Computed values

When Zn2ZrTi2SnO10 (Cm) is calculated with DFT-HSE06, the average volume per atom is 12.3 Å³ per atom.
We ran r²SCAN+D4 on the (11-20) surface of Ga2AlBAs4 (R3m) (7.7 Å film) and found that its valence band maximum below the vacuum level is 5.31 eV.